1. m-ZrO$_{2}$, defect pair of a Ti atom occupying a Zr lattice site and an O vacancy defect, charge -1, spin 1/2, on the O site with 3 Zr at a mean 2.09 Å, about C1 symmetry, nucleus: O with 3 Zr at 2.11 to 2.22 Å and 1 Ti at 2.22 Å, 2.22 Å from the atom with the most spin: HSE06 hybrid DFT a$_{iso}$(¹⁷O) -0.59 MHz, electron–nuclear dipolar coupling constant T for ¹⁷O (A∥ = A$_{iso}$ + 2T) -2.21 MHz, ¹⁷O quadrupole coupling constant -0.63 MHz, η 0.58, net spin within the atom's Voronoi cell 0.020 electrons, net p-electron spin within the atom's projector augmented-wave sphere 0.002 electrons
2. o-HfO$_{2}$ in Pca2$_{1}$, no. 29, defect pair of a Sr atom occupying a Hf lattice site and a Ta atom occupying a Hf lattice site, charge 0, spin 1/2, about C1 symmetry, nucleus: O with 3 Hf at 2.03 to 2.14 Å, 4.55 Å from the atom with the most spin: DD-PBE0 on HSE06 geometries (remark: this charge is never the stable one; the electron may be partly the host's own) a$_{iso}$(¹⁷O) -2.50 MHz, electron–nuclear dipolar coupling constant T for ¹⁷O (A∥ = A$_{iso}$ + 2T) -2.95 MHz, ¹⁷O quadrupole coupling constant 1.60 MHz, net spin within the atom's Voronoi cell 0.016 electrons
3. α-Al2O3 in R-3c, Ca on Al's site next to Ca on Al's site, charge -1, spin 1/2, about C1 symmetry, nucleus: O with 3 Al at 1.85 to 1.96 Å and 1 Ca at 2.40 Å, 2.2 Å from the atom with the most spin: PBEsol on HSE06 geometries a$_{iso}$(¹⁷O) -38.8 MHz, electron–nuclear dipolar coupling constant T for ¹⁷O (A∥ = A$_{iso}$ + 2T) -60.1 MHz, ¹⁷O quadrupole coupling constant -5.17 MHz, net spin within the atom's Voronoi cell 0.378 electrons